trigonal Cd₂SeTe (11-20) (P3m1, trigonal), slab thickness = 8.9 Å
functional: GGA-PBEsol
nearest-neighbor distance averaged over all atoms: 2.642 Å
distance between the top and bottom atomic planes of the slab: 7.463 Å
minimum distance between any two atoms: 2.571 Å